Computed values

ωB97X-D3(BJ) run on gaseous CuCp(NCMe)⁻, doublet, rearranged, anion of: (acetonitrile)(cyclopentadienyl)copper finished: Cu-N distance = 2.760 Å